Formula & Symmetry & Case & Method & Exfoliation energy in HSE06+TS [meV/Å²] \\
\hline
orthorhombic ZnNH$_2$F & Pmm2 & scheme: MBD-FI, parts: layers & HSE06+TS (on r2SCAN+rVV10's structures) & 42.3 \\
orthorhombic Cu$_2$BiSbS$_4$ & Pmn2$_1$ & scheme: MBD-FI, parts: layers & HSE06+TS (on r2SCAN+rVV10's structures) & 56.5 \\
trigonal Co$_2$ReO$_7$H$_3$ & P-3 & scheme: MBD-FI, parts: layers & HSE06+TS (on r2SCAN+U+rVV10's structures) & 14.4 \\